Zr2Ag2Al (space group No. 127) was studied in DFT (r2SCAN), where its E_f equals -0.08 eV atom⁻¹. Sb3AsTe2 (space group No. 164) was studied in r2SCAN+D4, where its E_f equals -0.03 eV atom⁻¹. Within DFT (r2SCAN), Mg4MnRh6P6 (space group No. 229) is found to have an E_f of -0.79 eV atom⁻¹. Zr8Sn (space group No. 139) was studied in DFT (r2SCAN), where its E_f equals -0.15 eV atom⁻¹. Sc5As4Se (space group No. 71) was studied in DFT (r2SCAN), where its E_f equals -1.68 eV atom⁻¹. Within DFT (r2SCAN), Be3B13N15 (space group No. 160) is found to have an E_f of -1.18 eV atom⁻¹. Within DFT (r2SCAN), TcN (space group No. 221) is found to have an E_f of -0.10 eV atom⁻¹. Ba7Ga6C36 (space group P-62m) was studied in r2SCAN+rVV10, where its E_f equals -0.20 eV atom⁻¹. Within DFT (r2SCAN), Zr2InCSb (space group No. 160) is found to have an E_f of -0.67 eV atom⁻¹. Within DFT (r2SCAN), CaLa4O6 (space group No. 12) is found to have an E_f of -3.19 eV atom⁻¹. Within HSE06+D3, Mo2SbAs3Te4 (space group No. 156) is found to have an E_f of -0.13 eV atom⁻¹. ZrAuGa (space group No. 216) was studied in DFT (r2SCAN), where its E_f equals -0.65 eV atom⁻¹.